{"formula": "Cs3BrI2", "sg": "#123", "case": "(001)-plane biaxial strain: +1%", "xc": "PBEsol", "reciprocal of the direction-averaged inverse hole effective mass [m_e]": 1.065, "ΔE vs. the undeformed cell [meV/atom]": 0.738, "mean in-plane normal stress in the tension-positive convention [GPa]": 0.291}
{"formula": "BiLaO3", "sg": "#161", "case": "under 5 GPa", "xc": "r2SCAN+rVV10", "calculated band gap [eV]": 3.72}
{"formula": "YScAl4N6", "sg": "#8", "case": "(001)-plane biaxial strain: -1.5%", "xc": "r2SCAN", "V/N [Å^3/atom]": 10.1}
{"formula": "Hg2AsCl", "sg": "#156", "xc": "PBE+D3(BJ)", "electronic DOS in a window of about ±0.2 eV centered on the Fermi energy [states/eV per atom]": 0.290, "average Fermi velocity [10⁵ m/s]": 6.479}